Computed values

[DFT (r2SCAN)] monoclinic TiAlV2C4(0 1 0) surface (C2/m, #12), d_slab = 7.4 Å: WF = 4.61 eV
[hybrid DFT (HSE06)] LaIrGeN (P4/nmm), (100) surface, 8.1 Å film: WF = 3.28 eV
[DFT (r2SCAN)] Zr4N5, (100)-oriented film, slab thickness of about 11 Å: WF = 2.25 eV
[PBEsol+SOC] tetragonal SmMnSi(1 0 0) surface (P4/nmm, #129), d_slab = 5.9 Å: WF = 2.96 eV